{"compound": "diamond cubic silicon", "space_group": "Fd-3m, cubic", "system": "interstitial Os atom, charge 0, spin 1, about Td symmetry, nucleus: Si with 4 Si at 2.32 to 2.39 Å and 1 Os at 2.45 Å, 2.45 Å from the atom with the most spin, mean of 4 alike", "method": "HSE06 hybrid DFT", "remark": "the isotropic part lacks core polarization", "principal ²⁹Si hyperfine value (smallest in size) [MHz]": -1.00, "principal ²⁹Si hyperfine value (middle in size) [MHz]": -16.1, "principal ²⁹Si hyperfine value (largest in size) [MHz]": -16.1}